First-principles data

Crystal & Space group & Case & Method & Result & experimental value \\
\hline
KMgBr2Cl & No. 63 & - & r²SCAN, of the electrons alone & birefringence Δn 0.023; refractive index (RI) 1.726 & - \\
Cs2Ra2SnTe & No. 11 & - & DFT (r2SCAN) & magnetic moment 0.0 μB/atom & - \\
indium telluride chloride (InTeCl) & No. 14 & - & r²SCAN+rVV10 & hole effective mass in the heaviest direction 11.6 mₑ; splitting between the top two valence bands at the VBM 0.33 eV; smallest splitting between the lowest and next conduction bands near the conduction band minimum 0.00 eV; closest approach in energy of the top valence band to the next lower band around the VBM 0.01 eV; energy separation between the CBM and the opposite-spin conduction band edge 0.00 eV; depth of the highest opposite-spin valence state below the valence band maximum 0.00 eV & - \\
LiAuIn4 & No. 140 & - & DFT (r2SCAN) & formation energy per atom -0.3 eV/atom & - \\
CsNaPdC2 & No. 25 & - & DFT (r2SCAN) & ρ_calc 3.61 g/cm3; cohesive energy (E_coh) 4.17 eV/atom & - \\
SrPdSi & No. 198 & - & DFT (r2SCAN) & V/N 23 Å3/atom & - \\
Zn2(NH2)F3 & No. 8 & - & hybrid DFT (HSE06) & computed bandgap energy 5.1 eV & - \\
Li2PdGa & No. 216 & - & r²SCAN, from the optical spectrum & intraband plasma energy ħω_p 7.59 eV & - \\
selenium dioxide (SeO2) & No. 40 & window: 700 1400 & r²SCAN+D4 & Raman shift of the strongest line from 700 to 1400 cm⁻¹ 902 cm^-1; scattering efficiency S of the strongest band at Raman shifts from 700 to 1400 cm⁻¹ 576.0 10⁻⁹ per cm and steradian; total Raman dS/dΩ (non-LO modes, 700–1400 cm⁻¹) 682.3 10⁻⁹ per cm and steradian; integrated intensity of the strongest Raman peak between 700 and 1400 cm⁻¹ relative to the total above 50 cm⁻¹ (LO modes excluded) 25 %; highest Γ-point phonon frequency without LO–TO splitting 929 cm^-1 & - \\
TlAuSe & No. 63 & - & hybrid DFT (HSE06) & computed lowest direct bandgap 1.02 eV & - \\
Mg3ZrN2 & No. 164 & - & DFT (r2SCAN) & formation energy per atom -1.0 eV/atom & - \\
NaBaBr3 & No. 63 & - & DFT (r2SCAN) & V/N 32 Å3/atom & - \\
ThPtBi & No. 216 & - & DFT-PBEsol & magnetic moment 0.0 μB/atom & - \\
LiCaBr3 & No. 44 & - & DFT (r2SCAN) & ρ_calc 3.30 g/cm3; energy above the convex hull of competing phases 28 meV atom⁻¹; cohesive energy (E_coh) 3.59 eV/atom & - \\
Hg2TeS & No. 122 & temperature: 300 & scattering in proportion to the density of states in r²SCAN with spin-orbit coupling & S (undoped, T = 300 K, τ⁻¹ ∝ DOS) -124 μV/K & - \\
rocksalt hafnium nitride & No. 225 & - & r²SCAN+rVV10 & ρ_calc 13.89 g/cm3; energy above the convex hull of competing phases 38 meV atom⁻¹; cohesive energy (E_coh) 7.71 eV/atom; electronic density of states at the Fermi level N(EF) 0.30 per eV per atom & density 13.8 g/cm³, cohesive energy 8.03 eV per atom (NaCl type) \\